Ba3B2N4 in Immm / r2SCAN shifted to the HSE06 gap / refractive index along the a axis at 589 nm 2.04 / n (E ∥ b, λ = 589 nm) 2.04 / index of refraction for c-polarized light (589 nm) 2.30
BiNiRhO6 in P42nm / r2SCAN+U shifted to the HSE06 gap / n_o(589 nm) 2.78 / index of refraction for c-polarized light (589 nm) 3.99
AcZn2PN4 in I-42m / r2SCAN shifted to the HSE06 gap+SOC / n_o(589 nm) 2.47 / index of refraction for c-polarized light (589 nm) 2.37
orthorhombic Sr2MoO4 (strontium molybdenum oxide) in #61 / r2SCAN+U shifted to the HSE06 gap / refractive index along the a axis at 589 nm 2.29 / n (E ∥ b, λ = 589 nm) 2.22 / index of refraction for c-polarized light (589 nm) 2.30